First-principles data

formula & case & functional & remark & hafnium-177 hyperfine interaction tensor eigenvalue closest to zero [MHz] & intermediate-magnitude principal value of the ¹⁷⁷Hf hyperfine tensor [MHz] & hafnium-177 hyperfine interaction tensor eigenvalue farthest from zero [MHz] \\
\hline
hafnon (hafnium silicate) & nearest-neighbor B$_{\mathrm{Si}}$–F$_{\mathrm{O}}$ pair, charge +1, spin 1/2, about Cs symmetry, nucleus: Hf with 8 O at 2.04 to 2.38 Å, 2.38 Å from the atom with the most spin & HSE06 & the isotropic part lacks core polarization & -7.35 & -7.63 & -9.07 \\